Calculated properties

crystal & space group & case & theory & remark & result \\
\hline
Al₃As₄In & #215 & substitutional sodium impurity at the indium site, an ordered alloy & r²SCAN & - & Bader charge of the Na atom (defect charge 0) 0.79 e; Bader charge of the Na atom (defect charge -2) 0.78 e \\
B1 MgO & - & pair made of a substitutional lithium impurity at the magnesium site and a substitutional lithium impurity at the magnesium site, in its lowest form at each charge & HSE06 & the pair may not be bound; not checked against measurements & relaxation volume (charge -2, Fermi level at the valence band top) 2.4 Å³; relaxation volume (charge -2, Fermi level at the conduction band bottom) -18.3 Å³; slope of the formation energy with tensile biaxial strain in the (001) plane (charge -2, Fermi level at the valence band top, minimum over orientations) -37 meV/%; slope of the formation energy with tensile biaxial strain in the (001) plane (charge -2, Fermi level at the valence band top, maximum over orientations) -32 meV/%; slope of the formation energy with tensile strain under uniaxial stress along [110] (charge -2, Fermi level at the valence band top, minimum over orientations) -18 meV/%; slope of the formation energy with tensile strain under uniaxial stress along [110] (charge -2, Fermi level at the valence band top, maximum over orientations) -15 meV/% \\
diamond (C) & - & pair made of a substitutional boron dopant and a substitutional beryllium dopant, charge 0, spin 1/2, about Cs symmetry, nucleus: Be with 3 C at 1.60 to 1.68 Å and 1 B at 2.03 Å, part of the defect, 1.68 Å from the atom with the most spin & PBEsol on HSE06 geometries & probably depends on the cell's size & isotropic ⁹Be hyperfine coupling a 0.66 MHz; axial ⁹Be hyperfine coupling b (A∥ = a + 2b) -2.52 MHz; quadrupole coupling eQVzz/h of ⁹Be 2.75 MHz; net spin on the atom (in its Voronoi cell) 0.072 electrons \\
ZrSiO4 & I41/amd & C migration by the interstitial mechanism, path: the lowest for long-range travel along one line, charge -2 & HSE06 & not checked against measurements & migration barrier 1.75 eV \\
a-InGaO (In:Ga = 2:1) & - & Ga atom (bonded to 4 O; 3.39 Å from the defect) at an O vacancy (charge +2; the missing O was bonded to 2 In and 2 Ga; nearest metals In at 1.8 Å, Ga at 2.1 Å, In at 2.2 Å, Ga at 2.6 Å and Ga at 3.4 Å) & r²SCAN & such values missed their lab check; a learned potential made the glass; includes a lasting rearrangement of the glass & quadrupole coupling C_Q of ⁷¹Ga 19.8 MHz; field-gradient asymmetry η 0.75 \\
Mo & #229 & ordered alloy with Zn substituting for 1 of 16 Mo atoms, neutral Mo15Zn cell of symmetry Pm-3m & RPBE & - & mean lattice constant a (of the host's cell) 3.172 Å \\
aqueous-phase reaction Si(CH₂CH₂CF₃)(OH)₂-OSiH₃ + HF breaking the Si-O bond (cluster model of a low-k film or silane monolayer) & - & 3 further explicit waters, etchant at 1 mol/L, associative path & LC-ωPBE-D3(BJ)/SMD//B3LYP-D4 & this method missed its lab check; the change with temperature is unreliable & log10 of the Eyring rate per bond in s⁻¹ (80 °C, 1 mol/L of etchant) 1.4 \\
interstitial Ru in amorphous Sc₂O₃ & - & charge 0, mean over cells' lowest sites & PBEsol on r2SCAN geometries & not checked against measurements; a learned potential made the glass & solution energy (against bulk Ru) 3.23 eV; solution energy (against a free Ru atom) -4.54 eV \\